| compound | symmetry | case | method | result | lab value |
|---|---|---|---|---|---|
| Cr3Fe2K2O9 | P-3m1, No. 164 | - | r2SCAN+U | ΔEf -2.04 eV atom⁻¹ | - |
| CsVOS2 | Pbcm | - | PBE | ΔEf -1.42 eV atom⁻¹ | - |
| BiAuBa2 | Fm-3m, No. 225 | - | r2SCAN+rVV10 | magnetic moment per atom 0.00 μB per atom | - |
| YIrGa | P-62m | no spin | r²SCAN | calculated density 10.21 g cm⁻³; cohesive energy 5.60 eV atom⁻¹; total DOS at the Fermi energy 0.61 per eV per atom | - |
| CdHgCs2F6 | Fm-3m, No. 225 | - | PBE0 | calculated Eg^dir 4.45 eV; calculated density 6.09 g cm⁻³ | - |
| TiFe2As | I4/mmm | - | PBE | atomic volume 12.2 A^3/atom | - |
| CuTe2Cl | P2_1/c, No. 14 | - | r2SCAN+D4 | energy of exfoliation 18.6 meV/Å² | - |
| zinc-blende chromium arsenide | - | - | r²SCAN | largest local moment 3.07 Bohr magnetons; saturation magnetization 0.78 T; magnitude of the spin polarisation of the Fermi-level density of states 100 %; energy by which FM order is favored over the best competing order 259 meV per magnetic atom | saturation magnetisation = 0.704 T (zincblende); CrAs (MnP type, Pnma): ordered moment = 1.67 μB (for Cr, double helix) |
| LiLa2AsO6 | R-3 | - | r²SCAN | atomic volume 11.4 A^3/atom | - |
| RhFeO3 | R3c, No. 161 | - | r2SCAN+U | ΔEf -1.34 eV atom⁻¹ | - |
| Bi2Au2AgK3 | C2/m, No. 12 | - | HSE06 | calculated Eg^dir 1.60 eV | - |
| ZnIrLuGe | F-43m, No. 216 | - | r²SCAN | calculated density 12.57 g cm⁻³; energy relative to competing phases 423 meV per atom; cohesive energy 4.56 eV atom⁻¹; total DOS at the Fermi energy 0.35 per eV per atom | - |